Computed values

We ran MACE-MPA-0 (machine-learned potential) on the (100) CGeSi2 surface (Pmn2_1, orthorhombic) (6.7 Å film) and found that its E_surf is 0.8 J/m2.

As measured, SiO2 (amorphous) has a mean surface energy of 0.27 J/m² (surface enthalpy). When the (001) alpha-cristobalite silica surface (P4_12_12, tetragonal) (10.3 Å film) is calculated with BKS (force field), the E_surf is 3.1 J/m2.

When the (11-20) surface of Ge2SiC (P3m1) (5.2 Å film) is calculated with GGA-PBEsol, the E_surf is 0.7 J/m2.

When the (111) L12 FePd3 surface (8.8 Å film) is calculated with revPBE (remark: doubtful: it includes the strain energy of another functional's geometry), the E_surf is 1.3 J/m2.

When the (010) surface plane of LiBO2 (lithium metaborate) (P2_1/c, monoclinic) (4.4 Å film) is calculated with GGA-PBEsol (remark: doubtful: the cell's symmetry or starting geometry may have kept it from a lower structure), the E_surf is 1.1 J/m2.

We ran GGA-PBEsol on the (11-20) surface of Ti2C (R-3m) (7.6 Å film) and found that its E_surf is 3.2 J/m2.

We ran GGA-PBEsol on the (11-20) surface plane of Hg (mercury) (P6_3/mmc, hexagonal) (21.1 Å film) and found that its E_surf is 0.3 J/m2.

In the lab, CaO (Fm-3m) shows a mean surface energy of 1.31 J/m² (298 K, surface enthalpy). When the (001) surface plane of CaO (calcium oxide) (14.5 Å film) is calculated with rigid-ion Morse (force field), the E_surf is 0.8 J/m2.

When the (10-10) CrGeNb surface (P-62m, hexagonal) (5.8 Å film) is calculated with revPBE (remark: doubtful: it includes the strain energy of another functional's geometry), the E_surf is 2.3 J/m2.

We ran MACE-MPA-0 (machine-learned potential) on the (100) ordered In0.5Ga0.5P surface (Pmn2_1, orthorhombic) (10.0 Å film) and found that its E_surf is 0.6 J/m2.

When the (11-20) CrMnTe2 surface (R3m, rhombohedral) (6.6 Å film) is calculated with GGA-PBEsol (remark: doubtful: it includes the strain energy of another functional's geometry), the E_surf is 0.4 J/m2.

When the (100) surface of TiNbGe2Si2 (C2) (4.3 Å film) is calculated with GGA-PBEsol, the E_surf is 1.7 J/m2.

We ran r²SCAN on the (010) Si2TaY surface (Pmc2_1, orthorhombic) (10.6 Å film) (remark: doubtful: it includes the strain energy of another functional's geometry) and found that its E_surf is 1.6 J/m2.

We ran PET-OMAD-S (machine-learned potential) on the (010) ordered Ta0.75Nb0.25 surface (Cmmm, orthorhombic) (4.7 Å film) and found that its E_surf is 2.4 J/m2.

When the (010) ordered PtGe0.5Si0.5 surface (P2_1/m, monoclinic) (7.3 Å film) is calculated with GGA-PBE, the E_surf is 1.2 J/m2.

When the (11-20) surface of MgHgSe2 (R3m) (8.6 Å film) is calculated with r²SCAN, the E_surf is 0.3 J/m2.

We ran WC on the (10-10) surface plane of NaInO2 (sodium indate) (R-3m, rhombohedral) (3.8 Å film) (remark: doubtful: it includes the strain energy of another functional's geometry) and found that its E_surf is 1.9 J/m2.

When the (11-20) ordered ZnS0.5Se0.5 surface (P3m1, trigonal) (5.8 Å film) is calculated with PET-OMat-S+D3(BJ) (machine-learned potential), the E_surf is 0.6 J/m2.

When the (010) AgAu3 surface (C2/m, monoclinic) (5.7 Å film) is calculated with PW91 (remark: doubtful: it includes the strain energy of another functional's geometry), the E_surf is 1.2 J/m2.

When the (11-20) CdSnTe2 surface (R-3m, rhombohedral) (6.5 Å film) is calculated with GGA-PBEsol, the E_surf is 0.4 J/m2.

We ran optB88-vdW on the (11-20) surface of B2NP (P3m1) (5.8 Å film) (remark: doubtful: it includes the strain energy of another functional's geometry) and found that its E_surf is -0.2 J/m2.

We ran optB88-vdW on the (010) surface plane of BaN2 (barium pernitride) (C2/c, monoclinic) (4.4 Å film) and found that its E_surf is 0.9 J/m2.

When the (0001) surface of alpha-quartz GeO2 (P3221) (5.7 Å film) is calculated with GGA-PBE (remark: doubtful: it includes the strain energy of another functional's geometry), the E_surf is 1.7 J/m2.

We ran MACE-MPA-0 (machine-learned potential) on the (001) surface plane of Sb2O3 (antimony trioxide) (Pccn, orthorhombic) (8.1 Å film) and found that its E_surf is 0.6 J/m2.